Calculations on wurtzite AlP (P63mc, hexagonal) with LDA yield a volume of 20.0 Å³ per atom. With GGA-PBEsol, we obtain for cubic Rb4Cl3F (Pm-3m, cubic) a volume of 32.6 Å³ per atom. With PBE+D3(BJ), we obtain for rhombohedral InGaSSe (R3m, rhombohedral) a volume of 25.2 Å³ per atom. Calculations on orthorhombic MgZn2O3 (Cmc21, orthorhombic) with GGA-PBE yield a volume of 12.3 Å³ per atom.